Simulation summary

[r²SCAN + Boltzmann transport with a constant mean free path] tetragonal YCoGa₅ (P4/mmm), cell and coordinates from the r²SCAN meta-GGA (remark: this method missed its lab check; the mean Hall coefficient's sign depends on the scattering that is assumed; the bands' parts of the mean Hall coefficient nearly cancel, so unequal scattering could change even its sign): ordinary RH at 295 K (H ∥ a, low-field limit, negative if electron-like) = 2.15 ×10⁻¹⁰ m³/C, normal Hall coefficient at 295 K in a weak magnetic field parallel to c (negative for n-type conduction) = -1.96 ×10⁻¹⁰ m³/C, direction-averaged ordinary low-field Hall coefficient RH at 295 K (negative for electrons) = 0.775 ×10⁻¹⁰ m³/C
[r²SCAN+rVV10//rev-vdW-DF2] CH₂CHCH_ads → CHCHCH_ads + H_ads on silicon-terminated CoSi₂(111) (remark: the same calculation in rev-vdW-DF2 missed its lab check): Ea from the adsorbed reactant = 0.53 eV